Simulation summary

With DFT-r2SCAN, we obtain for O_As substitutional defect at a 90° Shockley partial with Ga core in cubic gallium(III) arsenide (space group F-43m, no. 216) (Burgers vector 1/6⟨112⟩, line along ⟨110⟩, glide plane (111), core structure: glide set, with the double-period reconstruction, one defect per 16.0 Å of line) a distance between oxygen and its closest atom in the bulk, charge +1 of 2.01 angstrom and a Löwdin atomic charge on O in the bulk (q = +1) of -0.67 e.